[r²SCAN+rVV10] Ba3PdSb2 (Pnma): average Bader volume of Ba = 30.9 Å³, average Bader volume of Pd = 27.3 Å³, average Bader volume of Sb = 47.4 Å³
[DFT (r2SCAN)] CaAg2 (Cmcm): average Bader volume of Ca = 15.1 Å³, average Bader volume of Ag = 26.6 Å³
[r²SCAN+rVV10] AgPuSe2 (P-42_1m): average Bader volume of Ag = 21.8 Å³, average Bader volume of Pu = 20.9 Å³, average Bader volume of Se = 29.5 Å³
[r²SCAN+rVV10] LaSe2F (Pm): average Bader volume of La = 20.0 Å³, average Bader volume of Se = 33.5 Å³, average Bader volume of F = 13.3 Å³
[r²SCAN+rVV10] C17H15NNiO5S (P-1): average Bader volume of N = 11.3 Å³, average Bader volume of H = 6.5 Å³, average Bader volume of Ni = 9.0 Å³, average Bader volume of C = 9.8 Å³, average Bader volume of O = 15.3 Å³, average Bader volume of S = 23.4 Å³
[DFT (r2SCAN)] Hf2Ni2Ga (Cmmm): average Bader volume of Hf = 14.6 Å³, average Bader volume of Ni = 15.3 Å³, average Bader volume of Ga = 19.9 Å³
[DFT (r2SCAN)] Mg11Au4In9 (Cmmm): average Bader volume of Mg = 7.0 Å³, average Bader volume of Au = 32.7 Å³, average Bader volume of In = 33.5 Å³
[r²SCAN+rVV10] Cs4HgCl6 (P4/mnc): average Bader volume of Cs = 36.4 Å³, average Bader volume of Hg = 21.8 Å³, average Bader volume of Cl = 34.4 Å³